First-principles data

According to PBEsol, with HSE06's band energies, LiHoS2 (lithium holmium sulfide) (No. 166) (carriers: electrons) has an n-type density-of-states effective mass from HSE06 bands of 1.10 m0.